First-principles data

1. CuAlO₂ [P3m1]: SevenNet-0 (machine-learned potential) lowest q = 0 optical phonon frequency ν_opt (minus sign if imaginary) 39.54 cm⁻¹
2. Fe₄CoMnNi₂ [P4/mmm]: MACE-MPA-0 (machine-learned potential) lowest q = 0 optical phonon frequency ν_opt (minus sign if imaginary) -47.44 cm⁻¹
3. Co₃PdCu₂ [P3m1]: MACE-MPA-0 (machine-learned potential) lowest q = 0 optical phonon frequency ν_opt (minus sign if imaginary) 65.03 cm⁻¹
4. alpha-Si₃N₄ [P31c], -1.5% biaxial strain in the (10-10) plane, other dimensions held: DFT (PBEsol) lowest q = 0 optical phonon frequency ν_opt (minus sign if imaginary) 185.0 cm⁻¹, average ε∞ 4.298; vs lab value: unstrained Si3N4 (amorphous): electronic permittivity = 3.8
5. CuPt-ordered In₀.₅Ga₀.₅P, +1% uniaxial strain along [0001]: GFN1-xTB (tight binding) lowest q = 0 optical phonon frequency ν_opt (minus sign if imaginary) 55.19 cm⁻¹
6. rutile TiO2 [P42/mnm], +3% biaxial strain in the (100) plane, other dimensions held: DFT (PBE) lowest q = 0 optical phonon frequency ν_opt (minus sign if imaginary) -221.8 cm⁻¹
7. ordered ZnS₀.₇₅Te₀.₂₅ [Cm]: Stillinger-Weber (force field) lowest q = 0 optical phonon frequency ν_opt (minus sign if imaginary) 83.41 cm⁻¹
8. 4H-ZnSe [P63mc], +3.6% biaxial strain in the (0001) plane, other dimensions held: DFT (PBEsol) lowest q = 0 optical phonon frequency ν_opt (minus sign if imaginary) 39.74 cm⁻¹